Computed values

Ni3CuAl4 (Pmmm), germanium atom occupying an aluminum lattice site (next to 8 Ni), on 1 of 16 sublattice sites / optB88-vdW / density of states within about 0.4 eV of the Fermi level 0.321 states/eV per atom
Ba2F5 (Ibam) / LDA / density of states within about 0.4 eV of the Fermi level 0.990 states/eV per atom
TaW5Mo (Fmm2), vanadium atom occupying a tungsten lattice site (site 1 of 5), V doping level: 20% / r2SCAN+SOC / density of states within about 0.4 eV of the Fermi level 0.538 states/eV per atom
UNi2Al3 (Cmmm), neutral Ni-on-U antisite, 36-atom cell / BEEF-vdW / density of states within about 0.4 eV of the Fermi level 0.977 states/eV per atom / spin polarisation near the Fermi level 9.91 % / net spin moment of the cell 2.049 μB / largest spin moment on one atom 2.070 μB
AgCu4Al3 (Pmma), neutral silver antisite on the aluminum site (site 1 of 3), supercell size: 32 atoms / PBEsol / density of states within about 0.4 eV of the Fermi level 0.249 states/eV per atom
Ti3ZnC2 (P63/mmc), neutral Zn vacancy, 48-atom cell / PBEsol / density of states within about 0.4 eV of the Fermi level 0.523 states/eV per atom
Mn6Co5Ni (Immm), neutral vacant manganese site (next to 7 Co and 1 Ni), supercell size: 24 atoms / r2SCAN / density of states within about 0.4 eV of the Fermi level 0.701 states/eV per atom / spin polarisation near the Fermi level 14.54 % / net spin moment of the cell 55.26 μB / largest spin moment on one atom 3.483 μB
Sr2IrCoSi2 (P-4m2) / HSE06 / density of states within about 0.4 eV of the Fermi level 0.408 states/eV per atom